First-principles data

Within r²SCAN+rVV10, 4Hc-TaSe2 (P63mc) is found to have a saturation magnetization of 0.14 T and a degree of spin polarisation at the Fermi energy of -37 %.

Ca2CrF6 (P21/c, No. 14) was studied in r²SCAN+U, where its saturation magnetization equals 0.32 T.

Within r²SCAN+U, LuNiF6 (C2/m) is found to have a saturation magnetization of 0.10 T.

Within DFT (r2SCAN), Hf3Fe8Ir (R3m, No. 160) is found to have a saturation magnetization of 1.25 T and a degree of spin polarisation at the Fermi energy of -33 %.

cubic monostrontium ruthenate (Pm-3m, No. 221) was studied in DFT (r2SCAN), where its saturation magnetization equals 0.40 T and its degree of spin polarisation at the Fermi energy equals -66 %. As measured, SrRuO3 (orthorhombic, Pnma) has a saturation magnetisation of 0.25 T (0 K).

Cr3MnAl2 (P4mm) was studied in DFT (r2SCAN), where its saturation magnetization equals 0.094 T and its degree of spin polarisation at the Fermi energy equals 7 %.

Sc6Co5Pd (Cmmm, No. 65) was studied in DFT (r2SCAN), where its saturation magnetization equals 0.11 T and its degree of spin polarisation at the Fermi energy equals 34 %.

Cu17Mg7O24 (Pmm2, No. 25) was studied in r²SCAN+U, where its saturation magnetization equals 0.024 T.